## Cl at an interstitial site in amorphous In-Ga-Zn oxide (In:Ga:Zn = 1:3:2 at. ratio), at a site where it relaxes in charge state -1 to a chloride ion with one Cl–Ga bond of 2.39 Å and two Cl–Zn bonds of 2.49 and 2.64 Å, Fermi level at the CBM, relative to ½Cl₂
HSE06 (relaxed in HSE06) results
remark: a learned potential made the glass; not checked against measurements; one site in one model
energy of formation for charge state -1: -1.07 eV

## CHCHCHCC surface species on an Al₃Ta(110) slab with aluminum termination
optB88-vdW//rev-vdW-DF2 results
remark: the same calculation in rev-vdW-DF2 missed its lab check
ΔE_form (ref. CH₄(g) and H₂(g)): 6.27 eV